{"compound": "Na2Mg3W5N10", "space_group": "R3m", "method": "r2SCAN meta-GGA", "E_f [eV atom⁻¹]": -0.88}
{"compound": "SrCaS2", "space_group": "R-3m, #166", "method": "r2SCAN meta-GGA", "magnetic moment per atom [Bohr magnetons per atom]": 0.00}